Task: estimate the r2SCAN+rVV10 result for a single Ir adatom on bare InAs(110) (remark: the adatom is metastable, as it's lower once it enters or rearranges the surface; it lies within the top layers, so is no ordinary adatom).
Answer: closest As separation at the energetically most favourable adsorption site 2.55 Å, vertical distance above the outermost atom of the clean surface, at the minimum-energy site -0.62 Å, Bader charge at the most stable site -0.54 e and magnitude of the adatom's Hirshfeld magnetic moment (spin only) at the lowest-energy site 0.42 Bohr magnetons